{"formula": "ZnInGaO4 (indium gallium zinc oxide)", "sg": "R3m, #160", "case": "substitutional manganese impurity at the gallium site (Mn_Ga), ordered model, neutral, 4 unpaired electrons", "xc": "DFT-r2SCAN", "Mn displacement from the ideal lattice site [Å]": 0.01}